Task: estimate the r2SCAN+D3(BJ)-ATM result for N substituting for O (next to 2 Si) in V2Si2O7 (Fd-3m) (1 in 28) (remark: doubtful: it includes the strain energy of another functional's geometry).
Answer: energy of substitution 3.67 eV

Task: estimate the GW (G0W0@r2SCAN) result for the (010) surface of CdZnSeTe (Cc) (4.3 Å film).
Answer: calculated Eg (direct) 4.234 eV

Task: estimate the PBEsol+DMFT result for MoN2V(11-20) surface (P-6m2) (5.6 Å slab).
Answer: highest long-lived on-site d-electron moment in the paramagnetic (PM) phase 0.462 Bohr magnetons, largest instantaneous d-electron local moment 1.786 Bohr magnetons and effective mass enhancement 1.318

Q: What does r2SCAN+SOC give for In2Rh3Y3 (P6_3/mcm)?
A: The electronic density of states near the Fermi level (within about 0.4 eV) is 0.613 states/eV per atom.

Q: What does GGA-PBEsol give for Cs4S3Se2Te (P1)?
A: The direction-averaged hole mass mh (harmonic mean) is 1.679 m_e and the mixing energy relative to Cs2SeS2 and Cs2SeTe2 in the Cmc21 structure is 13.66 meV atom⁻¹.

Task: estimate the MACE-MPA-0 (machine-learned potential) result for PdPt2Al (P4/mmm).
Answer: K0 198 GPa

Q: What does PBEsol+DMFT give for 1T-VSe2 (P-3m1)?
A: The highest long-lived on-site d-electron moment in the paramagnetic (PM) phase is 0.659 Bohr magnetons and the largest instantaneous d-electron local moment is 1.949 Bohr magnetons.

Task: estimate the HSE06 hybrid DFT result for ordered Sr0.5Ca0.5Si2(100) surface (I-4m2) (10.8 Å slab) (remark: doubtful: it includes the strain energy of another functional's geometry).
Answer: specific surface energy 0.80 J m⁻²